DFT results

| compound | space group | method | cell volume per atom [A^3/atom] |
|---|---|---|---|
| Pd4Sn3 | I4/mmm | r²SCAN | 17.9 |
| Cs5Au4Br | Immm | r²SCAN | 48.3 |
| C8H12N2NiO4S2 | P21 | r2SCAN+rVV10 | 9.8 |
| HfVSe4 | C2/m | r2SCAN+rVV10 | 22.9 |
| Sr2Ag2BiP | P3m1 | r2SCAN+rVV10 | 26.4 |
| Pt2PdIn | P21/m | r²SCAN | 16.2 |
| LuCd2SbO6 | R3 | r²SCAN | 12.9 |
| Y2Pt2Ge | C2/c | r²SCAN | 20.3 |
| KBiMgF6 | P-31c | r²SCAN | 17.2 |
| RbSnH | P21/m | r2SCAN+rVV10 | 29.7 |
| Y2RhGa3 | Cm | r²SCAN | 19.7 |
| MgHfZn4 | P6/mmm | r²SCAN | 16.5 |
| Sr2Au4Ga3Sb | P-4m2 | r²SCAN | 22.5 |
| LiRh3Cd4 | I4/mmm | r²SCAN | 16.3 |
| BaSr2PdO5 | Immm | r²SCAN | 15.3 |
| TlPdInF6 | C2 | r²SCAN | 18.9 |